Relaxed structures from a DFT study of the ligand transfer F* + Sn(acac)2 → acac* + SnF(acac), which hands acac to a top Hf atom (originally bonded to 6 F) on amorphous HfOF2

They can include metastable forms and reference structures, such as a clean host or a free molecule. Learned potentials proposed many of the starting structures, and made any amorphous part.

A slab (C10F52H14Hf26O30Sn), relaxed in r2SCAN+rVV10 with the first 36 atoms held:
133
Lattice="11.8 0 0 0 11.8 0 0 0 30" pbc="T T F"
F 8.302 3.018 6
F 3.425 2.494 6.614
F 1.346 1.052 7.099
F 0.21 4.776 7.08
F 6.943 0.965 7.198
F 10.165 1.207 7.404
F 5.303 10.45 7.397
O 11.278 10.572 7.471
O 2.032 9.123 7.688
Hf 8.49 2.426 7.787
F 11.496 7.227 7.981
Hf 2.991 1.745 8.289
F 5.58 5.36 8.307
F 3.144 11.524 8.331
F 10.253 3.521 8.374
Hf 11.736 0.439 8.486
Hf 0.27 9.194 8.462
Hf 3.799 9.376 8.499
O 4.122 7.472 8.623
O 7.626 3.801 8.783
Hf 11.379 5.32 8.775
F 4.939 1.356 8.904
F 7.758 10.149 8.856
Hf 6.371 11.631 8.862
F 3.465 3.66 9.016
F 1.748 5.72 8.99
F 9.46 5.774 9.131
O 8.056 1.02 9.328
O 1.35 1.747 9.431
Hf 3.831 5.732 9.371
F 10.28 8.85 9.618
Hf 7.201 5.455 9.745
O 7.505 7.398 9.68
O 0.691 10.729 9.743
O 5.174 10.18 9.813
O 10.751 1.074 10.111
F 0.142 4.15 10.288
F 2.739 9.285 10.302
Hf 8.418 8.896 10.497
F 11.482 6.662 10.599
O 5.391 5.461 10.72
F 6.27 0.165 10.898
F 9.155 10.896 10.964
Hf 8.937 1.135 11.102
F 3.43 11.643 11.136
Hf 0.346 2.283 11.19
F 3.121 6.299 11.183
F 9.801 2.938 11.286
F 7.255 2.49 11.487
F 8.013 5.12 11.571
F 4.796 8.165 11.636
Hf 1.579 10.558 11.643
O 2.182 2.967 11.728
O 7.019 9.55 11.796
Hf 5.038 10.336 11.884
O 0.462 9.012 12.122
O 0.824 0.55 12.222
F 4.775 2.477 12.157
O 9.209 8.12 12.178
Hf 4.88 6.261 12.538
Hf 11.15 7.392 12.496
F 7.822 0.611 12.805
F 10.199 0.819 12.817
O 3.167 10.048 12.941
O 11.649 2.992 13.049
O 10.057 5.621 13.119
F 5.351 0.239 13.173
F 6.185 4.332 13.162
O 6.719 6.826 13.154
Hf 6.451 2.057 13.317
Hf 3.136 3.011 13.333
O 0.73 6.073 13.331
O 3.63 4.931 13.433
Hf 7.452 8.707 13.598
F 8.133 3.136 13.839
Hf 8.115 5.343 13.766
O 5.566 9.458 13.816
F 8.819 10.306 13.863
O 3.9 7.303 14.01
Hf 11.745 1.134 14.121
F 2.042 1.547 14.346
Hf 11.38 4.568 14.269
F 11.051 8.205 14.468
F 4.871 2.43 14.588
F 1.754 4.013 14.615
O 0.21 11.071 14.559
Hf 2.32 6.163 14.689
F 8.545 7.232 14.681
Hf 3.688 9.184 14.682
F 7.173 0.881 15.088
O 1.863 8.122 15.125
F 9.941 0.826 15.321
F 9.617 4.617 15.277
F 7.13 5.093 15.442
F 11.567 2.7 15.486
Hf 0.435 9.473 15.625
F 7.399 9.565 15.633
F 2.353 10.461 15.677
Hf 8.556 11.241 15.72
F 0.431 5.679 15.796
H 5.05 11.777 15.894
F 10.127 10.072 16.198
F 3.121 5.654 16.372
O 4.589 9.351 16.54
Sn 5.809 6.705 16.899
H 10.342 7.076 16.876
C 4.776 11.686 16.947
H 3.731 0.194 17.032
C 4.903 10.267 17.401
H 5.39 0.562 17.538
F 0.515 9.482 17.527
F 8.099 11.597 17.522
O 7.771 7.233 17.551
C 10.064 6.973 17.93
H 7.048 2.399 17.961
C 8.675 6.422 17.957
O 6.087 4.952 18.059
C 7.214 4.455 18.408
C 8.449 5.107 18.374
H 10.792 6.327 18.415
H 10.083 7.971 18.369
H 9.315 4.534 18.676
C 5.292 9.996 18.699
O 5.218 7.606 18.818
C 7.154 3.025 18.853
H 5.512 10.86 19.311
H 8.049 2.711 19.384
C 5.346 8.743 19.351
H 6.268 2.868 19.468
C 5.575 8.73 20.836
H 6.55 8.276 21.028
H 4.829 8.087 21.302
H 5.544 9.721 21.282

A slab (C5F51H7Hf26O28), relaxed in r2SCAN+rVV10 with the first 36 atoms held:
117
Lattice="11.8 0 0 0 11.8 0 0 0 30" pbc="T T F"
F 8.302 3.018 6
F 3.425 2.494 6.614
F 1.346 1.052 7.099
F 0.21 4.776 7.08
F 6.943 0.965 7.198
F 10.165 1.207 7.404
F 5.303 10.45 7.397
O 11.278 10.572 7.471
O 2.032 9.123 7.688
Hf 8.49 2.426 7.787
F 11.496 7.227 7.981
Hf 2.991 1.745 8.289
F 5.58 5.36 8.307
F 3.144 11.524 8.331
F 10.253 3.521 8.374
Hf 11.736 0.439 8.486
Hf 0.27 9.194 8.462
Hf 3.799 9.376 8.499
O 4.122 7.472 8.623
O 7.626 3.801 8.783
Hf 11.379 5.32 8.775
F 4.939 1.356 8.904
F 7.758 10.149 8.856
Hf 6.371 11.631 8.862
F 3.465 3.66 9.016
F 1.748 5.72 8.99
F 9.46 5.774 9.131
O 8.056 1.02 9.328
O 1.35 1.747 9.431
Hf 3.831 5.732 9.371
F 10.28 8.85 9.618
Hf 7.201 5.455 9.745
O 7.505 7.398 9.68
O 0.691 10.729 9.743
O 5.174 10.18 9.813
O 10.751 1.074 10.111
F 0.13 4.131 10.29
F 2.73 9.264 10.293
Hf 8.41 8.902 10.496
F 11.498 6.663 10.572
O 5.388 5.485 10.727
F 6.265 0.174 10.893
F 9.142 10.902 10.953
Hf 8.938 1.147 11.103
F 3.433 11.639 11.105
Hf 0.342 2.267 11.221
F 3.124 6.316 11.185
F 9.821 2.938 11.316
F 7.235 2.511 11.466
F 8.003 5.136 11.57
Hf 1.576 10.553 11.615
O 2.164 2.97 11.747
F 4.767 8.19 11.695
O 7.017 9.556 11.795
Hf 5.078 10.368 11.87
O 0.449 9.028 12.15
F 4.742 2.506 12.17
O 9.208 8.145 12.187
O 0.841 0.513 12.268
Hf 11.146 7.366 12.464
Hf 4.88 6.266 12.562
F 7.825 0.652 12.78
F 10.257 0.77 12.754
O 3.172 10.082 12.911
O 11.662 2.951 13.101
O 10.068 5.615 13.118
F 5.361 0.258 13.159
F 6.14 4.37 13.152
O 6.715 6.854 13.153
Hf 6.444 2.09 13.31
O 0.734 6.105 13.332
Hf 3.112 3.052 13.361
O 3.573 4.984 13.453
Hf 7.502 8.71 13.617
F 8.126 3.181 13.791
Hf 8.085 5.357 13.803
O 5.605 9.489 13.851
F 8.704 10.416 13.921
O 3.971 7.296 14.13
Hf 11.735 1.085 14.165
Hf 11.374 4.575 14.278
F 2.033 1.6 14.37
F 10.943 8.163 14.421
F 4.853 2.457 14.584
Hf 3.718 9.23 14.576
F 1.726 4.071 14.668
Hf 2.302 6.244 14.724
F 8.571 7.22 14.673
O 0.553 11.102 14.841
F 7.224 1.013 15.046
F 9.933 0.639 15.148
O 1.842 8.307 15.085
F 9.622 4.593 15.283
F 7.094 5.133 15.426
F 11.527 2.636 15.514
Hf 0.218 9.399 15.636
F 7.498 9.376 15.67
F 0.372 5.781 15.778
Hf 8.381 11.244 15.856
F 10.027 9.984 16.172
F 3.708 10.264 16.196
F 3.011 5.767 16.427
O 6.715 11.345 17.068
H 4.37 0.717 17.178
O 9.153 0.326 17.549
F 0.575 9.412 17.495
C 6.34 0.474 17.876
C 4.881 0.569 18.132
C 8.624 1.19 18.348
H 10.171 2.614 18.392
C 7.248 1.335 18.495
H 4.513 11.415 18.514
H 4.635 1.376 18.818
C 9.592 2.024 19.108
H 6.873 2.09 19.17
H 10.3 1.373 19.625
H 9.104 2.688 19.816

A slab (C10F52H14Hf26O30Sn), relaxed in r2SCAN+rVV10 with the first 36 atoms held:
133
Lattice="11.8 0 0 0 11.8 0 0 0 30" pbc="T T F"
F 8.302 3.018 6
F 3.425 2.494 6.614
F 1.346 1.052 7.099
F 0.21 4.776 7.08
F 6.943 0.965 7.198
F 10.165 1.207 7.404
F 5.303 10.45 7.397
O 11.278 10.572 7.471
O 2.032 9.123 7.688
Hf 8.49 2.426 7.787
F 11.496 7.227 7.981
Hf 2.991 1.745 8.289
F 5.58 5.36 8.307
F 3.144 11.524 8.331
F 10.253 3.521 8.374
Hf 11.736 0.439 8.486
Hf 0.27 9.194 8.462
Hf 3.799 9.376 8.499
O 4.122 7.472 8.623
O 7.626 3.801 8.783
Hf 11.379 5.32 8.775
F 4.939 1.356 8.904
F 7.758 10.149 8.856
Hf 6.371 11.631 8.862
F 3.465 3.66 9.016
F 1.748 5.72 8.99
F 9.46 5.774 9.131
O 8.056 1.02 9.328
O 1.35 1.747 9.431
Hf 3.831 5.732 9.371
F 10.28 8.85 9.618
Hf 7.201 5.455 9.745
O 7.505 7.398 9.68
O 0.691 10.729 9.743
O 5.174 10.18 9.813
O 10.751 1.074 10.111
F 0.127 4.131 10.291
F 2.728 9.264 10.292
Hf 8.405 8.907 10.491
F 11.492 6.664 10.576
O 5.387 5.471 10.717
F 6.273 0.169 10.893
F 9.15 10.9 10.957
Hf 8.937 1.142 11.101
F 3.431 11.643 11.115
Hf 0.351 2.265 11.219
F 3.116 6.296 11.181
F 9.817 2.932 11.322
F 7.238 2.51 11.464
F 8.012 5.143 11.571
F 4.828 8.18 11.623
Hf 1.599 10.547 11.638
O 2.164 2.984 11.757
O 7.027 9.555 11.8
Hf 5.059 10.345 11.878
F 4.733 2.492 12.171
O 9.204 8.14 12.186
O 0.446 9.024 12.152
O 0.842 0.52 12.268
Hf 4.871 6.269 12.539
Hf 11.131 7.384 12.456
F 7.828 0.656 12.789
F 10.244 0.772 12.778
O 3.195 10.035 12.908
O 11.659 2.966 13.098
F 6.159 4.344 13.128
O 10.065 5.61 13.122
F 5.363 0.258 13.159
O 6.7 6.848 13.16
Hf 6.438 2.083 13.3
O 0.726 6.101 13.314
Hf 3.114 3.042 13.372
O 3.609 4.962 13.482
Hf 7.495 8.702 13.611
F 8.126 3.172 13.811
Hf 8.081 5.349 13.776
O 3.795 7.356 13.88
O 5.619 9.502 13.859
F 8.7 10.422 13.917
Hf 11.72 1.099 14.164
Hf 11.362 4.573 14.286
F 2.008 1.618 14.387
F 10.963 8.167 14.431
F 4.863 2.464 14.591
Hf 2.278 6.269 14.636
F 1.735 4.093 14.686
F 8.571 7.201 14.666
Hf 3.761 9.244 14.675
O 0.487 11.109 14.793
F 7.205 0.998 15.065
O 1.841 8.286 15.132
F 9.913 0.668 15.207
F 9.602 4.612 15.299
F 7.048 5.143 15.391
F 11.504 2.668 15.514
Hf 0.251 9.414 15.629
F 7.541 9.343 15.666
F 0.377 5.785 15.777
Hf 8.373 11.238 15.836
F 3.164 10.637 15.903
F 10.035 9.984 16.148
F 4.629 8.261 16.328
F 3.07 5.942 16.427
O 6.661 11.227 17.024
H 6.306 3.382 17.188
H 7.998 3.824 17.53
F 0.532 9.421 17.515
O 9.08 0.193 17.62
H 4.245 11.777 17.667
C 6.969 3.899 17.879
H 8.932 8.694 17.875
C 6.537 5.324 18.021
O 5.265 5.509 17.985
H 8.526 6.036 18.165
C 7.485 6.32 18.241
Sn 4.121 7.263 18.157
C 6.309 11.687 18.161
C 4.876 11.528 18.521
C 7.205 7.648 18.561
C 8.571 0.605 18.73
O 6.032 8.146 18.699
H 4.707 10.467 18.73
C 8.357 8.58 18.797
H 6.885 3.415 18.858
C 7.225 0.478 19.041
H 7.994 9.552 19.127
H 9.992 2.102 19.177
H 4.604 0.312 19.397
H 9.039 8.17 19.544
C 9.54 1.237 19.669
H 10.352 0.534 19.87
H 6.871 0.843 19.994
H 9.074 1.545 20.602

A slab (C10F52H14Hf26O30Sn), relaxed in r2SCAN+rVV10 with the first 36 atoms held:
133
Lattice="11.8 0 0 0 11.8 0 0 0 30" pbc="T T F"
F 8.302 3.018 6
F 3.425 2.494 6.614
F 1.346 1.052 7.099
F 0.21 4.776 7.08
F 6.943 0.965 7.198
F 10.165 1.207 7.404
F 5.303 10.45 7.397
O 11.278 10.572 7.471
O 2.032 9.123 7.688
Hf 8.49 2.426 7.787
F 11.496 7.227 7.981
Hf 2.991 1.745 8.289
F 5.58 5.36 8.307
F 3.144 11.524 8.331
F 10.253 3.521 8.374
Hf 11.736 0.439 8.486
Hf 0.27 9.194 8.462
Hf 3.799 9.376 8.499
O 4.122 7.472 8.623
O 7.626 3.801 8.783
Hf 11.379 5.32 8.775
F 4.939 1.356 8.904
F 7.758 10.149 8.856
Hf 6.371 11.631 8.862
F 3.465 3.66 9.016
F 1.748 5.72 8.99
F 9.46 5.774 9.131
O 8.056 1.02 9.328
O 1.35 1.747 9.431
Hf 3.831 5.732 9.371
F 10.28 8.85 9.618
Hf 7.201 5.455 9.745
O 7.505 7.398 9.68
O 0.691 10.729 9.743
O 5.174 10.18 9.813
O 10.751 1.074 10.111
F 0.144 4.141 10.284
F 2.737 9.273 10.298
Hf 8.411 8.903 10.505
F 11.471 6.658 10.615
O 5.391 5.46 10.716
F 6.256 0.168 10.893
F 9.141 10.899 10.947
Hf 8.938 1.151 11.092
F 3.436 11.633 11.142
Hf 0.342 2.273 11.203
F 3.129 6.295 11.189
F 9.82 2.947 11.294
F 7.248 2.51 11.464
F 8.013 5.143 11.572
Hf 1.586 10.55 11.637
O 2.171 2.973 11.735
F 4.821 8.165 11.654
O 7.021 9.547 11.82
Hf 5.059 10.331 11.885
O 0.46 9.01 12.133
O 0.838 0.535 12.234
F 4.755 2.46 12.161
O 9.212 8.144 12.205
Hf 4.897 6.236 12.54
Hf 11.145 7.389 12.508
F 10.236 0.789 12.741
F 7.822 0.624 12.755
O 3.183 10.016 12.927
O 11.659 2.978 13.08
F 6.16 4.341 13.128
O 10.064 5.613 13.149
F 5.365 0.227 13.175
O 6.715 6.837 13.172
Hf 6.46 2.058 13.302
Hf 3.125 2.999 13.341
O 0.73 6.068 13.342
O 3.62 4.925 13.45
Hf 7.494 8.696 13.633
F 8.145 3.164 13.786
Hf 8.087 5.335 13.787
O 5.6 9.472 13.898
F 8.704 10.418 13.918
O 3.873 7.302 13.962
Hf 11.704 1.104 14.131
Hf 11.368 4.557 14.291
F 2.026 1.566 14.362
F 11.039 8.236 14.48
F 4.871 2.424 14.585
O 0.374 11.088 14.649
F 1.767 4.022 14.674
Hf 2.314 6.167 14.664
F 8.583 7.19 14.682
Hf 3.713 9.164 14.658
F 7.244 0.997 15.016
O 1.843 8.131 15.089
F 9.895 0.71 15.151
F 9.615 4.591 15.317
F 7.069 5.094 15.405
F 11.523 2.658 15.51
F 7.591 9.32 15.69
Hf 0.429 9.458 15.655
F 0.441 5.685 15.814
F 2.538 10.375 15.842
Hf 8.431 11.219 15.839
F 10.106 10.085 16.236
F 3.19 5.861 16.41
F 4.504 8.59 16.51
H 4.229 0.65 16.642
O 6.632 11.275 16.925
H 8.522 6.546 17.04
C 6.133 0.493 17.528
O 8.972 0.474 17.541
C 4.65 0.515 17.643
F 0.552 9.381 17.562
H 7.724 5.148 17.737
H 9.643 3.063 17.93
C 8.066 6.155 17.955
H 4.296 11.346 18.003
C 8.314 1.445 18.079
C 6.923 1.519 18.057
O 5.744 6.561 18.118
H 4.291 1.316 18.285
C 6.92 7.035 18.331
Sn 3.877 7.53 18.26
H 6.438 2.359 18.532
C 9.145 2.497 18.725
H 8.833 6.162 18.731
C 7.2 8.283 18.897
H 8.245 8.533 19.02
H 9.931 2.032 19.322
H 8.555 3.18 19.332
O 4.992 9.064 19.293
C 6.265 9.192 19.383
H 7.734 10.708 19.824
H 6.033 11.209 20.049
C 6.743 10.39 20.146
H 6.798 10.125 21.206
